| Formula | Space group | Case | Theory | Remark | Result | lab value |
|---|---|---|---|---|---|---|
| Ca6Al2C | No. 12 | - | MACE-MPA-0 (machine-learned potential) | - | heat of formation -0.02 eV atom⁻¹ | - |
| ZrAu5P | No. 123 | - | PET-MAD-S 1.6 (machine-learned potential) | - | polycrystalline shear modulus in the Voigt-Reuss-Hill approximation 12.50 GPa; E_VRH 36.20 GPa; C11 124.4 GPa; C12 115.7 GPa; C13 100.1 GPa; C33 161.6 GPa | - |
| MgHg3O4 | P-43m | - | HISS | - | mean atomic volume 15.6 Å³/atom | - |
| BaSrGa | No. 216 | - | PBEsol | without LO-TO splitting | top zone-centre optical mode 104 cm-1 | - |
| Ga2O3 | No. 60 | under uniaxial strain of +2% in the [001] direction | HSE06 | - | length of lattice vector a 7.281 Å; unit-cell parameter b 4.984 Å; lattice constant c 5.207 Å; D_calc 6.588 g/cm3; average nearest-neighbor distance ⟨d_NN⟩ 1.939 Å; minimum first-shell distance around O 1.938 Å | unstrained Ga2O3 (α, R-3c): density 6.46 g/cm³ |
| Sr3ZnGa3Si2 | No. 189 | - | HISS | - | calculated E_g 0.00 eV | - |
| VIr2Zn | No. 123 | biaxial ε_∥ = -1%, (001) plane | PBEsol+DMFT | - | maximum PM-phase persistent d-shell moment 0.250 μ_B; max. instantaneous d moment 1.801 μ_B; quasiparticle mass enhancement 1.182 | - |
| Zr8Pt2CuNi | No. 139 | - | MACE-MPA-0 (machine-learned potential) | - | polycrystalline shear modulus in the Voigt-Reuss-Hill approximation 56.76 GPa; E_VRH 150.9 GPa; maximum zone-centre vibrational frequency of the computational cell 217.1 cm-1; mixing energy relative to Zr4PtCu and Zr4PtNi in the P4/mmm structure 1.520 meV per atom; ν_H 0.330; longitudinal sound velocity v_l (polycrystalline) 5.046 km/s | - |
| Ge3Si2C3 | Fmm2 | - | r²SCAN | without LO-TO splitting | top zone-centre optical mode 731 cm-1 | - |
| Mg5Cu3 | No. 65 | - | PET-OMat-S (machine-learned potential) | without LO-TO splitting | top zone-centre optical mode 355 cm-1 | - |
| EuAgSF | P4/nmm | - | PBEsol | without LO-TO splitting | top zone-centre optical mode 294 cm-1 | - |
| Cs2AgTaSe4 | No. 70 | under uniaxial strain of +2% in the [010] direction | r²SCAN | - | energy relative to the unstrained structure 0.702 meV per atom; stress along the uniaxial loading direction (positive for tension) 0.308 GPa | - |
| SrOBr | No. 12 | - | r2SCAN+D3(BJ) | - | softest optical mode frequency at q = 0 (negative if unstable) 59.93 cm-1 | - |
| CrNi2PtN | P4/mmm | - | PBEsol+DMFT | - | calculated E_g 0.00 eV | - |
| Ta3Nb2Au | P4/mmm | - | r²SCAN | - | length of lattice vector a 3.354 Å; lattice constant c 9.535 Å; D_calc 14.33 g/cm3; average nearest-neighbor distance ⟨d_NN⟩ 2.832 Å | - |
| Mg2Y | No. 139 | - | LDA | without LO-TO splitting | top zone-centre optical mode 232 cm-1 | - |
| NaO2Cl | No. 15 | under uniaxial strain of +1% in the [001] direction | PBEsol | - | static ε_r 4.9 | - |
| TaNbCSe2 | C2/m | - | r²SCAN | doubtful: it includes the strain energy of another functional's geometry | heat of formation -0.92 eV atom⁻¹ | - |
| YAl2Si2 | No. 12 | - | LDA (VWN) | - | DOS within ~0.2 eV of E_F 0.580 states/eV per atom | - |
| bct Si | No. 139 | pressure: 2 GPa | r2SCAN0 | - | calculated E_g 1.39 eV | Si (adamantine, Fd-3m) at ambient pressure: band gap 1.12 eV (300 K) |
| TlSbF6 | No. 166 | [1-100], [11-20] shear strain component = +3% | WC | - | calculated E_g 4.19 eV | - |
| CoMgSb | No. 216 | - | r²SCAN | - | DOS within ~0.2 eV of E_F 0.879 states/eV per atom; Fermi-surface average of v_F 4.544 10⁵ m/s; direction-averaged Drude plasma frequency 5.414 eV; orientationally averaged ρλ figure of merit 8.402 10⁻¹⁶ Ω m² | - |
| RbCsHgTe | F-43m | - | DD-RSH-CAM | - | calculated min. direct gap 2.983 eV | - |
| Cs5H4F | No. 12 | - | PBEsol | without LO-TO splitting | top zone-centre optical mode 662 cm-1 | - |
| Zr2GaC | No. 166 | - | r²SCAN | - | heat of formation -0.86 eV atom⁻¹ | - |
| LaBi2O4Br | P4/mmm | -0.8% uniaxial strain along [100] | PBEsol | - | mean atomic volume 18.0 Å³/atom | - |
| Ba2AgAuO4 | C2/m | +1.12% shear strain between [100] and [001] | r²SCAN | - | energy relative to the unstrained structure 0.242 meV per atom; shear stress τ 0.387 GPa | - |
| Zr5Zn | P4/mmm | - | HSE06 | doubtful: it includes the strain energy of another functional's geometry | heat of formation -0.05 eV atom⁻¹ | - |
| BeCa2O3 | Imm2 | - | MACE-MPA-0 (machine-learned potential) | doubtful | polycrystalline shear modulus in the Voigt-Reuss-Hill approximation 66.42 GPa; E_VRH 168.7 GPa; ν_H 0.270; longitudinal sound velocity v_l (polycrystalline) 8.061 km/s; shear sound speed (polycrystalline) 4.524 km/s; θ_D from elastic constants 660.3 K | - |
| Al3GaS4Te2 | No. 8 | - | r²SCAN | - | average distance from the Al site to its 4 nearest neighbors 2.388 Å | - |
| YPtZnAl2 | No. 107 | - | PBEsol | - | heat of formation -0.77 eV atom⁻¹ | - |
| Si5C | No. 156 | pressure: 4 GPa | MEAM (force field) | - | softest optical mode frequency at q = 0 (negative if unstable) 147.7 cm-1 | - |